At the r2SCAN meta-GGA level, rhombohedral Cr2S3 (chromium sesquisulfide) (R-3, no. 148) shows a maximum local spin moment of 2.458 μB. In experiments on it, the ordered moment is 1.72 μB (β, for Cr, 4.2 K, Cr I site).